We ran DFT-PBEsol on a neutral Si vacancy in GdAl2Si2 (P-3m1) (30-atom cell) and found that its mean outward relaxation of the nearest neighbours around the defect is -0.184 Å and its largest atomic shift in the host crystal is 0.194 Å.
We ran DFT-r2SCAN on a neutral missing F atom in Cs₂MnF₂Cl₄ (I4/mmm, #139) (36-atom supercell) and found that its mean outward relaxation of the nearest neighbours around the defect is 0.167 Å and its largest atomic shift in the host crystal is 0.289 Å.